Compound; Space group; Method; Result
rhombohedral double perovskite Sr2CrOsO6; -; r2SCAN+U; formation energy from the elements -2.48 eV per atom
copper tungsten oxide Cu3WO5; Pc; r2SCAN+U; "mass density 6.31 g/cm³; energy above the lowest-energy combination of other phases 69 meV per atom"
lead nickelate (PbNiO3); R-3; r2SCAN+U; formation energy from the elements -1.11 eV per atom
scandium titanium oxide Sc2TiO5; Cm; r²SCAN; formation energy from the elements -3.56 eV per atom
Mg-In-Ga compound MgIn2Ga; I4/mcm; r²SCAN; volume per atom 22.8 Å^3/atom
indium aluminum oxide In5AlO4; C2/m; r²SCAN; net magnetic moment μ 0.00 Bohr magnetons per atom
silver aluminum zirconium sulfide AgAlZrS4; Imma; r²SCAN; net magnetic moment μ 0.00 Bohr magnetons per atom
CaCePaO5F; Cm; r²SCAN; net magnetic moment μ 0.00 Bohr magnetons per atom